Simulation summary

NiCu (space group I41/amd) (on the lattice of AuCu) was studied in hybrid DFT (HSE06), where its electronic density of states near the Fermi level (within about 0.2 eV) equals 0.310 states/eV per atom, its spin polarization P close to the Fermi level equals -18.72 % and its highest spin magnetic moment among all atomic sites equals 1.057 Bohr magnetons.
monoclinic CaBi2S3O (space group Cm, no. 8) was studied in DFT (r2SCAN), where its ΔH_f equals -1.16 eV atom⁻¹.
orthorhombic lanthanum lutetium indium fluoride (LaLuInF7) (space group Amm2, no. 38) was studied in DFT (r2SCAN), where its ΔH_f equals -3.81 eV atom⁻¹.
Within DFT (r2SCAN), B3Al2P2Sb3 (space group R3m) is found to have an orientationally averaged effective hole mass (harmonic average) of 0.278 mₑ.